formula, space group, case, functional, remark, result
Sn5SSe5Te4, "P3m1, No. 156", -, MN15-L, -, "near-Fermi-level density of states (DOS, window half-width ≈ 0.4 eV) 0.204 states/eV per atom"
HZO (HfZrO4), "Cmmm, No. 65", shear strain of +1.5% between the [100] and [001] directions, HSE06+BSE, -, ground-state direct-exciton binding energy 0.448 eV; refractive index n at 589 nm with electron-hole interaction 2.213
La6Bi3PS2, "C2/m, No. 12", -, PET-MAD-S 1.6 (machine-learned potential), -, modulus of rigidity (Hill average) 33.80 GPa; E_Hill 83.80 GPa; Poisson's ratio (Voigt–Reuss–Hill average) 0.240; aggregate compressional wave velocity V_P 3.778 km/s; isotropic aggregate V_S 2.211 km/s; Debye temperature derived from elastic moduli 232.0 K
BaMg2LaMn, "P4/mmm, No. 123", -, DFT-PBEsol, doubtful, V/N 28.5 Å³ per atom
C4H5N3O5, P-1, -, HLE16, doubtful, effective mass of electrons 8.62 m0
hanawaltite (Hg7O3Cl2), -, -, DFT (r2SCAN), without LO-TO splitting, highest phonon wavenumber at q = 0 (without LO–TO splitting) 563 cm⁻¹
Zr5TaSi4, P4/m, -, PET-OMAD-S (machine-learned potential), -, min. optical phonon freq. at Γ (imag. as negative) 102.0 cm⁻¹
Ni5Cu, P-6m2, -, PBEsol+DMFT, -, max. long-lived d moment (PM state) 0.328 μ_B; maximum instantaneous local moment of a d shell 1.039 μ_B; quasiparticle mass enhancement 1/Z 2.261